First-principles data

optB86b-vdW predicts that Pt3Mg (#221) has a density of states within about 0.4 eV of the Fermi level of 0.785 states/eV per atom.
MACE-MPA-0 (machine-learned potential) predicts that BaPt2Cu4 (#139) has an energy of formation of -0.17 eV/atom.
r²SCAN+D3(BJ) gives NaGaH4 (#63) an energy of formation of -0.17 eV/atom.
MACE-MPA-0 (machine-learned potential) predicts that VWRhAu (#47) has an energy of formation of 0.02 eV/atom.
r²SCAN+D3(BJ)-ATM gives SrCa3O4 (Pm-3m) (+3% biaxial strain in the (001) plane) a static permittivity of 26.9.
BEEF-vdW predicts that wurtzite BAs (P63mc) has a calculated band gap of 1.28 eV. Measurements on BAs (F-43m) find a band gap of 1.8 eV (approximate value).
r²SCAN gives RbK2ScCl6 (#148) (remark: doubtful) a mean electron mass of 6.11 m_e.
PBE0 predicts that In2O3 (Pbcn) (+3% biaxial strain in the (001) plane) has a calculated smallest direct gap of 2.929 eV. Measurements on unstrained In2O3 (Ia-3) find an optical gap of 3.7 eV.
GGA-PBEsol gives Cu2ZnSiS2Se2 (#42) (remark: without LO-TO splitting) a top optical phonon of 452 cm-1.
GGA-PBEsol gives ordered Cs1.5Rb0.5Te (#115) (-1.5% biaxial strain in the (001) plane) a calculated smallest direct gap of 1.873 eV.
r²SCAN+D3(BJ) gives PdO2 (P-3m1) a lowest optical phonon at the zone centre (negative if imaginary) of 514.8 cm⁻¹.
PET-OMat-S (machine-learned potential) gives Hf2MnFeRu4 (I4/mmm) (on the lattice of Ta2MnFeRu4) a lowest optical phonon at the zone centre (negative if imaginary) of 80.23 cm⁻¹.